| Crystal | Symmetry | Case | Functional | Energy relative to the Immm ordering [meV atom⁻¹] |
|---|---|---|---|---|
| NaIn2Br3 | Immm | Imm2 order | DFT (r2SCAN) | 0.000 |
| Sn2MgSe3 | C2/c, #15 | - | hybrid DFT (HSE06) | 1.648 |